First-principles data

We ran PBEsol+D3 on Mg2Ge2PSbAs2 [C2] and found that its V/N is 25.3 Å³ per atom. We ran PBEsol on TiSi3O8 [No. 156] and found that its V/N is 18.7 Å³ per atom. When HfCoSi [No. 129] is calculated with PBEsol, the V/N is 14.3 Å³ per atom. We ran PBEsol on MgCd2Te2Se [No. 1] and found that its V/N is 31.7 Å³ per atom.